Calculated properties

Task: estimate the r²SCAN+rVV10 result for the reaction O-Zr(NEtMe)3* + NH2 → O-Zr(NEtMe)2(NMeCHMe)* + NH3 (hydrogen abstraction by a radical; following O-H* + Zr(NEtMe)4 → O-Zr(NEtMe)3* + HNEtMe; the grafted Zr is bonded to one O and one OH of the surface) on α-cristobalite SiO2(101) with 4.9 single silanols per nm² (1.63 nm² cell).
Answer: Δμ<sub>z</sub> per cell (z outward, surface after the step minus surface before, any gaseous product removed) -0.13 e Å